Simulation summary

compound  symmetry  case  method  remark  result  measured
Zn$_2$SrP$_2$  P$\bar{3}$m1, no. 164  -  r²SCAN  -  volume 20.5 Å³/atom  -
WTaTi  P3m1, no. 156  (11$\bar{2}$0) facet, t$_{film}$ = 11.3 Å  HSE  -  computed band gap 0.00 eV  -
B1 YN  -  Pd-on-Y substitution (Pd$_{Y}$), 1 of 16 replaced  HSE  doubtful: a hybrid seldom loses a moment, so this one has probably kept a false state from its start  computed widest gap near the Fermi level 0.575 eV; computed gap between filled and empty levels 0.000 eV; net spin moment of the cell 0.000 μB; largest spin moment on one atom 0.000 μB  undoped YN (Fm-3m): band gap 1.5 eV
Y$_4$SiPSe$_2$  P2/m, no. 10  -  DFT-LDA  -  density of states within about 0.4 eV of the Fermi level 0.262 states/eV per atom  -
Cd4HgS3Se2  R3m  -  PET-MAD-S 1.6 (machine-learned potential)  without LO-TO splitting  highest zone-center phonon 285 cm-1  -
YPt5As  P4/mmm  neutral Pt-on-As antisite, 28-atom cell  DFT-LDA  -  density of states within about 0.4 eV of the Fermi level 0.399 states/eV per atom  -
TiAuZnAl  P2/m  -  r²SCAN  -  bulk modulus 134 GPa  -
Pt$_2$IrZr  P4/mmm, no. 123  -  HSE  -  density of states within about 0.4 eV of the Fermi level 0.440 states/eV per atom  -
VO  R$\bar{3}$m, no. 166  (11$\bar{2}$0) facet, t$_{film}$ = 5.3 Å  r²SCAN  doubtful  magnetic moment 0.00 μB/atom  -
Y2Pt  Pnma  (001) surface, 13.1 Å film  r2SCAN+D3(BJ)-ATM  doubtful: it includes the strain energy of another functional's geometry  surface energy 1.18 J/m2  -
SnPb$_2$S$_2$Se  P1, no. 1  neutral Sn self-interstitial (Sn$_{i}$), 36-atom cell, μ$_i$ = μ$_i$(pure element)  TM  doubtful: it includes the strain energy of another functional's geometry  formation energy 1.30 eV  -
Ga$_2$CuTe$_4$  I$\bar{4}$2m, no. 121  (101) facet, t$_{film}$ = 10.3 Å  HISS  doubtful: it includes the strain energy of another functional's geometry  surface energy 0.45 J/m2  -